First-principles data

We ran r2SCAN meta-GGA on rhombohedral Na2H3 (R-3c, No. 167) and found that its formation energy per atom is 0.31 eV atom⁻¹.
We ran DFT (PBEsol) on hexagonal CaPb2 (P6_3/mmc, No. 194) (in the CaIn2 lattice) and found that its avg. NN distance r_NN is 3.000 Å and its ⟨d_NN⟩ (Pb site, 10-fold coordination) is 3.228 Å.